the RPA on a reaction (on r²SCAN's orbitals) predicts that monoclinic Sb2Ta [C2/m] (reaction: release_Sb) has an energy to give off solid Sb by the RPA of 0.28 eV per Sb atom.